Simulation summary

O vacancy with added F near the amorphous HfO2/amorphous InGaZn4O7 interface, in the amorphous HfO2, 5.4 Å away from interface 1
functional: DFT (r2SCAN)
remark: one site in one model; the defect moves or rebonds away from this site; a lower structure may be missing; not checked against measurements
Eb(F) referenced to F interstitial 4.1 Å inside a-HfO2, bound > 0, EF = EV of a-InGaZn4O7: -1.02 eV
binding energy of F relative to interstitial F at 4.1 Å into the amorphous HfO2, positive for bound, EF at the a-InGaZn4O7 midgap: 0.12 eV
binding energy of F relative to interstitial F at 4.1 Å into the amorphous HfO2, positive for bound, EF at the a-InGaZn4O7 CBM: 0.12 eV